Calculated properties

Q: What does DFT (PBEsol) give for GaNaRb2I4 (P2/m, #10) (at 1 GPa)?
A: The theoretical band gap is 2.78 eV.

Task: estimate the HSE12 result for Mg2AgBO4 (I-42m, #121).
Answer: theoretical band gap 3.33 eV

Q: What does MN12-SX give for Pb2Ge2STe3 (R3m, #160)?
A: The theoretical band gap is 1.40 eV.

Q: What does HSE06 hybrid DFT give for ZrIn3Sc3Se8 (R-3m, #166)?
A: The theoretical band gap is 0.47 eV.

Task: estimate the HSE06 hybrid DFT result for CaPbF6 (Fm-3m) (at 4 GPa).
Answer: theoretical band gap 6.36 eV

Q: What does HSE06 hybrid DFT give for Al3GaP3Sb (Cm, #8) (at 1 GPa)?
A: The theoretical band gap is 1.06 eV.

Q: What does TPSSh give for RbGaGeBrCl5 (P1)?
A: The theoretical band gap is 3.63 eV.

Q: What does HSE06 hybrid DFT give for magnesium pyrovanadate (Mg2V2O7) (C2/m, #12) (-1% biaxial strain in the (100) plane)?
A: The theoretical band gap is 4.09 eV.

Q: What does HSE06 hybrid DFT give for Sn2CuTi6 (P-62m, #189)?
A: The theoretical band gap is 0.00 eV.

Task: estimate the optB86b-vdW result for BiTi2Hf2Sb (I4mm, #107).
Answer: theoretical band gap 0.00 eV

Q: What does HSE06 hybrid DFT give for Ba2SiS4 (Ama2)?
A: The theoretical band gap is 4.11 eV.

Task: estimate the DFT (PBEsol) result for GaAl2Ag3Se6 (P31m, #157).
Answer: theoretical band gap 0.46 eV

Task: estimate the HSE06 hybrid DFT result for AlBAs2 (P-4m2) (+0.5% biaxial strain in the (001) plane).
Answer: theoretical band gap 1.43 eV

Task: estimate the r2SCANh result for RbPbSbCl6 (P312) (at 1.5 GPa).
Answer: theoretical band gap 3.79 eV

Q: What does sX-LDA give for Pd3K2Te4 (Fmmm, #69)?
A: The theoretical band gap is 0.48 eV.

Q: What does HSE06 hybrid DFT give for RuLaBa2O6 (R-3, #148) (+2% uniaxial strain along [0001], other dimensions held) (remark: not the ground state)?
A: The theoretical band gap is 2.26 eV.